compound  theory  remark  result
individual Ge atom on the (0001) surface of Co  RPBE  the same calculation in r2SCAN+rVV10 missed its lab check on barriers  hopping barrier along the easiest diffusion direction 0.016 eV
single Si adatom on θ-TaN(0001), with a full layer of NH in the places of the next N  r2SCAN+rVV10  this method missed its lab check on barriers; the program warned about an electronic state; the slab's magnetism may be an artefact; an idealized termination  hopping barrier along the easiest diffusion direction 0.744 eV
isolated Cu atom adsorbed on Ru(0001) covered by two pseudomorphic Al overlayers  PBEsol  not checked against measurements; the adatom is metastable, as it's lower once it enters or rearranges the surface; the added element's arrangement is assumed  hopping barrier along the easiest diffusion direction 0.001 eV
isolated Mo_ad on Cu(100) with a 1/4 ML S adlayer  PBEsol  not checked against measurements; the adatom is metastable, as it's lower once it enters or rearranges the surface; functionals disagree on its spin; the added element's arrangement is assumed  hopping barrier along the easiest diffusion direction 0.863 eV
Zn/GaN(10-10) (single adatom, bare surface)  rev-vdW-DF2  the same calculation in r2SCAN+rVV10 missed its lab check on barriers  hopping barrier along the easiest diffusion direction 0.476 eV; adatom migration barrier for hopping in the second most favorable direction 0.700 eV
a single Pt adatom on Pt(111) under 3% of biaxial compression  r2SCAN+rVV10  not checked against measurements; the program warned about an electronic state  hopping barrier along the easiest diffusion direction 0.287 eV
individual Ag atom on the (110) surface of W  PBEsol  the same calculation in r2SCAN+rVV10 missed its lab check on barriers  hopping barrier along the easiest diffusion direction 0.220 eV
isolated W adatom on Ta(110) whose top layer contains Co at a fraction of 1/4  RPBE  not checked against measurements; the adatom is metastable, as it's lower once it enters or rearranges the surface; it may sink or react before it hops; the slab's magnetism may be an artefact; the added element's arrangement is assumed  hopping barrier along the easiest diffusion direction 1.931 eV; E_exch, barrier for swapping with a top-layer atom 0.163 eV
individual Ge atom on the (110) surface of Mo  PBEsol  the same calculation in r2SCAN+rVV10 missed its lab check on barriers  hopping barrier along the easiest diffusion direction 0.624 eV
individual B atom on the (111) surface of Ir  PBEsol  the same calculation in r2SCAN+rVV10 missed its lab check on barriers  hopping barrier along the easiest diffusion direction 0.609 eV
P/TiN(100) (single adatom, bare surface)  r2SCAN+rVV10  this method missed its lab check on barriers; the program warned about an electronic state  hopping barrier along the easiest diffusion direction 1.321 eV
isolated Rh adatom on Rh(111) with in-surface Mo at a concentration of 1/4 ML  RPBE  not checked against measurements; the program warned about an electronic state; the added element's arrangement is assumed  hopping barrier along the easiest diffusion direction 0.854 eV
Mn/AlN(10-10) (single adatom, bare surface)  rev-vdW-DF2  the same calculation in r2SCAN+rVV10 missed its lab check on barriers; the search for paths was incomplete; a saddle lies slightly off the traced path  hopping barrier along the easiest diffusion direction 0.331 eV; adatom migration barrier for hopping in the second most favorable direction 1.234 eV
isolated Rh adatom on single-layer MoS2  rev-vdW-DF2  the same calculation in r2SCAN+rVV10 missed its lab check on barriers  hopping barrier along the easiest diffusion direction 0.788 eV
single Mg adatom on Si(111), with one CH3 on each top Si atom  HSE06//r2SCAN+rVV10  the same calculation in r2SCAN+rVV10 missed its lab check on barriers  hopping barrier along the easiest diffusion direction 0.000 eV
a single Mo adatom on bare InP(110)  PBEsol  the same calculation in r2SCAN+rVV10 missed its lab check on barriers; the adatom is metastable, as it's lower once it enters or rearranges the surface; it may sink or react before it hops; it lies within the top layers, so is no ordinary adatom; assumes that the spin changes freely along the path; functionals disagree on its spin  hopping barrier along the easiest diffusion direction 0.993 eV; adatom migration barrier for hopping in the second most favorable direction 2.107 eV